Calculated properties

Mo(CO)₂ on C-precovered Mo(110) (11.6 C/nm²), slab area 1.12 × 10⁻¹⁴ cm² per cell
functional: rev-vdW-DF2
remark: the surface itself rearranges; the layer rearranges into a lower form than its reference; the layer has a lower arrangement that the search missed; the search may have missed a lower arrangement of the layer; may include a further rebuilding of the surface
net Bader charge on the adsorbate: -1.00 e
highest harmonic wavenumber of the adsorbate: 1555 cm-1